formula, system, method, breaking C-H bond distance at the TS [Å], "imaginary frequency of the transition state (magnitude, rigid slab) [cm^-1]", net QTAIM charge on the adsorbate in the transition state [e], ZPE(TS) − ZPE(reactant state) [eV]
reaction Ru(Me-amd)2(CO)2* → Ru(CH3NC(CH3)NCH2)(Me-amd)(CO)2* + H* on Ru(0001) precovered with 15.7 Zn per nm², "1.59 nm² cell, Me-amd: N,N'-dimethylacetamidinate", rev-vdW-DF2, 2.23, 298, 0.00, -0.19